Simulation summary

When Na2InSb [Fm-3m] is calculated with r2SCAN+rVV10, the volumetric mass density is 4.53 g/cc, the energy relative to the most stable decomposition products is 118 meV per atom and the cohesive energy is 2.27 eV/atom.
We ran r2SCAN+rVV10 on Na2SrTa2O7 [I4/mmm] and found that its volume per atom is 13.0 Å³ per atom.
We ran r²SCAN on La2ReO5N [Pc] and found that its magnetic moment is 0.00 μB/atom.
When AsF5 [P6_3/mmc] is calculated with r2SCAN+rVV10, the lattice energy UL is 48.1 kJ/mol.
We ran r2SCAN+rVV10 on Ba2RhSb2 [Ibam] and found that its magnetic moment is 0.00 μB/atom.
We ran r2SCAN+rVV10 on KNaCaBr4 [Imma] and found that its volume per atom is 35.0 Å³ per atom.
When RbGd2MnO5 [P4/mbm] is calculated with GGA-PBE, the volumetric mass density is 6.93 g/cc, the energy relative to the most stable decomposition products is 66 meV per atom and the cohesive energy is 5.63 eV/atom.
We ran r2SCAN+U+rVV10 on MnCl [P-3m1] and found that its E_f is -0.94 eV/atom.
When Na4Mn2O5 [Fddd] is calculated with r²SCAN, the magnetic moment is 0.00 μB/atom.
We ran r2SCAN+U+rVV10 on Co2TiO4 [R3m] and found that its volume per atom is 10.7 Å³ per atom.
When Sr4FeO5 [Pmmm] is calculated with r2SCAN+U, the magnetic moment is 0.00 μB/atom.
We ran r2SCAN+U on CuNi(BO3)F [Pna2_1] (remark: the magnetic order is undecided) and found that its magnetic moment is 0.14 μB/atom.
When CaAlPO [P4/nmm] is calculated with r²SCAN, the volume per atom is 20.8 Å³ per atom.
We ran GGA-PBE on B2 LuIr [Pm-3m] and found that its volumetric mass density is 16.08 g/cc, its energy relative to the most stable decomposition products is -74 meV per atom, its cohesive energy is 6.64 eV/atom and its N(EF) is 0.36 per eV per atom.
When K2AgF6 [C2/m] (compare: mixture) is calculated with PBE against the same mixture, the PBE decomposition energy Ed (compound minus competing-phase mixture) is -24 meV per atom.
We ran r²SCAN on antiperovskite Ce3InN and found that its E_f is -1.00 eV/atom.